First-principles data

With HISS, we obtain for the (100) face of TlInF3 (thallium indium fluoride) [I4/mmm, No. 139] (slab thickness = 8.6 Å) an EA of 2.56 eV.

With hybrid DFT (HSE06), we obtain for the (010) face of Cd2OS [Cm, No. 8] (slab thickness = 7.7 Å) an EA of 4.26 eV.

With TASK, we obtain for the (100) face of BeHg3Te4 (beryllium mercury telluride) [I-42m, No. 121] (slab thickness = 15.7 Å) (remark: doubtful: the cells may differ in a second way, such as a distortion that only some of them made, so their differences needn't come from the stated change) an EA of 3.81 eV.

With DFT (PBEsol), we obtain for the (100) face of KNa2P (potassium sodium phosphide) [Pmmn, No. 59] (slab thickness = 14.7 Å) an EA of 3.01 eV.

Calculations on the (10-11) face of Li2CaAg2P2 (lithium calcium silver phosphide) [R-3m, No. 166] (slab thickness = 10.9 Å) with r²SCAN+SOC yield an EA of 3.07 eV.

Calculations on tellurium-site sulfur (next to 3 Sb) in a sheet of ScSbSe2Te (1-in-6 replacement) with DFT (r2SCAN) (remark: doubtful) yield an EA of 3.98 eV.

With SCAN, we obtain for the (001) surface of K2MgGeSe4 [I-42m] (10.0 Å film) an EA of 4.55 eV.

Calculations on the (11-20) face of HgInPSe [R3m, No. 160] (slab thickness = 10.5 Å) with hybrid DFT (HSE06) yield an EA of 4.31 eV.

Calculations on the (010) face of Pb5SSe3Te [Cm, No. 8] (slab thickness = 6.5 Å) with DFT (r2SCAN) yield an EA of 3.88 eV.

With hybrid DFT (HSE06), we obtain for the (10-11) face of RaSb2O6 [P-31m, No. 162] (slab thickness = 11.0 Å) an EA of 3.64 eV.

With vdW-DF3-opt2, we obtain for a (010) film of BeZnS2 (about 7 Å thick ({110} on the underlying cubic axes), with Se for the outermost S) an EA of 3.39 eV.

Calculations on a (001) film of Ba2CuP2O8 (about 13 Å thick) with DFT (r2SCAN) (remark: not the ground state) yield an EA of 4.22 eV.

With DFT (r2SCAN), we obtain for the (110) face of MnSn4Te5 (manganese tin telluride) [I4, No. 79] (slab thickness = 20.7 Å) (remark: not the ground state) an EA of 3.97 eV.

With DFT (LDA), we obtain for the (110) face of SnGe4 (tin germanide) [I41/a, No. 88] (9.8 Å film with H-terminated surfaces) an EA of 3.31 eV.

With hybrid DFT (HSE06), we obtain for the (010) face of Cd2ZnWO6 (cadmium zinc tungsten oxide) [P21/c, No. 14] (slab thickness = 5.5 Å) an EA of 3.64 eV.

With DFT (LDA), we obtain for the (001) face of scheelite-type lithium scandium tetrafluoride (slab thickness = 10.0 Å) an EA of 3.37 eV.

Calculations on the (100) surface of Sr5SSe4 [I4/mmm] (4.4 Å film) with HISS yield an EA of 1.90 eV.

Calculations on the (11-20) face of MgAgCl3 (magnesium silver chloride) [R-3, No. 148] (slab thickness = 9.7 Å) with DFT (PBEsol) yield an EA of 4.07 eV.

Calculations on a (10-10) film of AlSiO3 (about 8 Å thick (on the ordered crystal's own axes), with Te for the outermost O) with hybrid DFT (HSE06) yield an EA of 2.63 eV.

Calculations on the (010) face of MgCu2SiSe3Te [Cm, No. 8] (slab thickness = 12.2 Å) with DFT (PBEsol) yield an EA of 3.98 eV.

With HSEsol, we obtain for the (010) face of Mg3SeTe2 [Cc, No. 9] (slab thickness = 20.0 Å) an EA of 3.22 eV.

With HSEsol+SOC, we obtain for the (11-20) face of strontium metatantalate [P-31m, No. 162] (slab thickness = 10.6 Å) an EA of 2.92 eV.

With hybrid DFT (HSE06), we obtain for the (010) face of V2Ti2O7 (vanadium titanium oxide) [P-1, No. 2] (slab thickness = 15.0 Å) (remark: doubtful: the cells may be in different spin or electronic states, so their differences needn't come from the stated change) an EA of 4.70 eV.

With DFT (r2SCAN), we obtain for the (110) face of Sr2Sn3O8 (strontium tin oxide) [C2/m, No. 12] (slab thickness = 16.7 Å) an EA of 3.11 eV.